Calculated properties

PET-MAD-S 1.6 (machine-learned potential) run on cinnabar HgTe, +2.25% biaxial strain in the (0001) plane finished: lowest zone-center optical phonon frequency (negative if imaginary) = 25.22 cm^-1
PBE run on ordered In0.5Ga0.5P (P3m1), -0.8% biaxial strain in the (0001) plane finished: lowest zone-center optical phonon frequency (negative if imaginary) = 61.81 cm^-1
PBE run on zinc blende GaSb, +1% uniaxial strain along [110] finished: lowest zone-center optical phonon frequency (negative if imaginary) = 207.4 cm^-1
MACE-MPA-0 (machine-learned potential) run on ZrGe3Si2N8 (Pm) finished: lowest zone-center optical phonon frequency (negative if imaginary) = 64.99 cm^-1
PET-MAD-S 1.6 (machine-learned potential) run on InGaAlAs3 (Cm) finished: lowest zone-center optical phonon frequency (negative if imaginary) = 66.27 cm^-1
SevenNet-l3i5 (machine-learned potential) run on Ag2Cu7Sn2Bi (P3m1) (remark: doubtful: it relaxed to a cell whose proportions differ from the given one's by over 8%) finished: lowest zone-center optical phonon frequency (negative if imaginary) = 14.33 cm^-1
PBEsol run on NaMgAs (P4/nmm), -1.5% uniaxial strain along [100], other dimensions held finished: lowest zone-center optical phonon frequency (negative if imaginary) = 90.78 cm^-1
PBE+D3(BJ) run on ordered GaTe0.5Se0.5 (R3m) finished: lowest zone-center optical phonon frequency (negative if imaginary) = 49.25 cm^-1